Simulation summary

Within TPSS, Ca2CuO3 (Immm) (+1.5% uniaxial strain along [001], other dimensions held) is found to have a density of states within about 0.2 eV of the Fermi level of 0.123 states/eV per atom.
Within DFT-r2SCAN, Ge6SiC (#160) is found to have a density of states within about 0.2 eV of the Fermi level of 0.059 states/eV per atom.
Within optB88-vdW, Si3Sn (#139) is found to have a density of states within about 0.2 eV of the Fermi level of 0.498 states/eV per atom and a mean Fermi velocity of 13.29 10⁵ m/s.
Within HISS+SOC, AlB3N3As (#160) is found to have a density of states within about 0.2 eV of the Fermi level of 0.077 states/eV per atom.